{"compound": "Ag2HgGeTe4", "space_group": "I-4, no. 82", "method": "r²SCAN+D3(BJ)+SOC", "calculated bandgap energy [eV]": 0.00}
{"compound": "ScMo2B4", "space_group": "Immm, no. 71", "method": "PBEsol", "ΔH_f [eV per atom]": -0.74}
{"compound": "TaWSe2Te2", "space_group": "P3m1", "method": "rVV10", "frequency of the lowest Γ-point optical mode (negative values denote imaginary frequencies) [cm^-1]": 19.13}
{"compound": "Ca2AlTaO6", "space_group": "Fm-3m, no. 225", "method": "SevenNet-0 (machine-learned potential)", "G_Hill [GPa]": 96.29, "Hill-averaged Young's modulus [GPa]": 244.5, "elastic modulus C11 [GPa]": 306.2, "elastic modulus C12 [GPa]": 112.2, "elastic modulus C44 [GPa]": 95.82, "Poisson's ratio ν_H in the Hill approximation": 0.270}
{"compound": "Ca2PtAuP2", "space_group": "P-6m2, no. 187", "method": "optPBE-vdW", "bulk modulus K [GPa]": 79}
{"compound": "YRh2NiB", "space_group": "P4/mmm, no. 123", "method": "MACE-MPA-0 (machine-learned potential)", "remark": "without LO-TO splitting", "highest-frequency Γ mode without LO–TO splitting [cm^-1]": 474}
{"compound": "YZrIn4", "space_group": "F-43m, no. 216", "method": "r2SCAN", "density of states N(E) averaged over approximately E_F ± 0.2 eV [states/eV per atom]": 0.484}
{"compound": "As3P", "space_group": "P-3m1", "method": "optPBE-vdW", "density of states N(E) averaged over approximately E_F ± 0.4 eV [states/eV per atom]": 0.116, "highest zone-center phonon frequency of the computed cell [cm^-1]": 361.7, "ΔH_mix from the P-3m1 end members P and As [meV/atom]": 18.89}